Calculated properties

Crystal; Space group; Theory; Remark; CBM effective mass [m_e]
SrAl₂S₄ (strontium thioaluminate); I422; LDA; doubtful; 0.44
NbIrPb; F4̄3m; PBEsol; -; 0.24
CaSc₂TiO₆; R3̄; r²SCAN+rVV10; doubtful; 3.48
Sr₂LaNbO₆; I4/m; AM05; -; 0.90